Calculated properties

compound; symmetry; case; theory; mean distance to the nearest neighbour [Å]; distance between the film's outermost nuclei [Å]; shortest distance between two atoms [Å]
(101) intermetallic AgCuGa4 surface; P4/mmm, no. 123; 10.2-Å-thick slab; r2SCAN meta-GGA; 2.492; 8.409; 2.432
(001) intermetallic Ca2Ag3In2 surface; C2/m, no. 12; 6.5-Å-thick slab; r2SCAN meta-GGA; 2.907; 5.466; 2.735
lanthanum iridium oxide (LaIrO4); P2_1/c, no. 14; (001) facet, 7.4-Å-thick slab; r2SCAN meta-GGA; 1.996; 6.448; 1.852
aluminum gallium nitride (AlGa2N3); Cmc2_1, no. 36; (100) facet, 14.2-Å-thick slab; r2SCAN meta-GGA; 1.886; 12.55; 1.838